Computed values

Calculations on the transition state of the gas-phase abstraction IrCl(CO)3 + SiCl3 → Ir(CO)3 + SiCl4 (doublet path) with ωB97X-D3(BJ) yield a r(Ir–Cl) for the bond being broken of 2.54 Å, a MBO of the breaking Ir–Cl bond of 0.25, a length of the developing silicon–chlorine bond of 2.09 Å and a Mayer bond order of the forming Si-Cl bond of 1.05.